| Formula | Symmetry | Case | Method | Remark | Result |
|---|---|---|---|---|---|
| TiBi2O5 | Pnma | (101)-oriented surface, top layer O, then Ti and 2 O | r2SCAN meta-GGA | - | energy of filled surface states above the top of the valence band 0.61 eV; mean in-plane tensile surface stress 1.8 N/m |
| mitrofanovite Pt3Te4 | R-3m | dilute Al solute | r²SCAN+rVV10 | it replaces Te; with a chemical potential of -0.65 eV for the replaced atom | ΔH_sol (elemental solute reference) -0.61 eV |
| C-type Y2O3 | - | F–N defect pair (F_O–N_O) | PBE0 | F_O–N_O(+5) may not be converged | association energy for F_O (q = +1) + N_O (q = +4) ⇌ (F_O–N_O) (q = +5) (energy cost of separating the pair) -1.12 eV |
| BiMgSr2Sb | Cmc21 | (130)-oriented surface, top layer Sr, then Mg | r²SCAN+rVV10 | - | mean in-plane tensile surface stress 0.3 N/m |